First-principles data

Task: estimate the PBEsol result for trigonal mercury zinc sulfide (HgZn₅S₆) (P3m1, no. 156).
Answer: density 4.957 g/cm³, mean distance to the nearest neighbour 2.329 Å, lattice constant a 3.830 Å, lattice constant c 18.98 Å and mean distance from the Hg site to its 4 nearest neighbours 2.497 Å

Q: What does PBEsol give for trigonal gold gallium selenide (AuGaSe₂) (P3m1, no. 156)?
A: The density is 7.034 g/cm³, the mean distance to the nearest neighbour is 2.470 Å, the lattice constant a is 4.178 Å, the lattice constant c is 6.633 Å and the mean distance from the Ga site to its 4 nearest neighbours is 2.541 Å.